crystal, space group, system, theory, remark, result
AgAl, No. 63, -, r2SCAN meta-GGA, -, density of electronic states g(E) within roughly 0.2 eV on either side of the Fermi level 0.231 states/eV per atom; free-carrier plasma energy averaged over all directions 7.745 eV; direction-averaged ρλ 10.56 10⁻¹⁶ Ω m²
HfVInN, No. 164, with the lattice vectors of HfTiInN, DFT (PBEsol), -, density of electronic states g(E) within roughly 0.2 eV on either side of the Fermi level 0.556 states/eV per atom
ordered Hf0.5Zr1.5Au, No. 99, -, HISS, -, density of electronic states g(E) within roughly 0.2 eV on either side of the Fermi level 0.262 states/eV per atom
B11 TiAg, -, -, TM, -, density of electronic states g(E) within roughly 0.2 eV on either side of the Fermi level 0.433 states/eV per atom
SnSTe, No. 186, +2% [1-100] uniaxial strain, mBEEF, -, density of electronic states g(E) within roughly 0.2 eV on either side of the Fermi level 0.177 states/eV per atom
tungsten digermanide, No. 139, -0.75% [100] uniaxial strain, WC, -, density of electronic states g(E) within roughly 0.2 eV on either side of the Fermi level 0.285 states/eV per atom; mean carrier speed at the Fermi energy 4.539 10⁵ m/s
Sr4As2N, No. 139, -, HSE06 hybrid DFT, "doubtful: the average over energy may be far from the value at the Fermi level itself, and can even change the other way", density of electronic states g(E) within roughly 0.2 eV on either side of the Fermi level 0.533 states/eV per atom
Mg6Al2N, No. 225, -, WC, -, density of electronic states g(E) within roughly 0.2 eV on either side of the Fermi level 0.445 states/eV per atom
Ta3CuZn2, No. 123, -, HSE06 hybrid DFT, -, density of electronic states g(E) within roughly 0.2 eV on either side of the Fermi level 0.431 states/eV per atom
MoN, P63/mmc, +0.75% uniaxial strain along [0001], BEEF-vdW, -, density of electronic states g(E) within roughly 0.2 eV on either side of the Fermi level 0.401 states/eV per atom; total energy per atom referenced to zero strain 1.107 meV atom⁻¹; stress along the uniaxial loading direction (positive for tension) 4.781 GPa
Ti2TaPd3Ge3, Amm2, -, BEEF-vdW, -, density of electronic states g(E) within roughly 0.2 eV on either side of the Fermi level 0.580 states/eV per atom
A15 trichromium silicide, -, -3.6% biaxial (001) strain at constant perpendicular cell length, DFT-LDA, -, density of electronic states g(E) within roughly 0.2 eV on either side of the Fermi level 0.606 states/eV per atom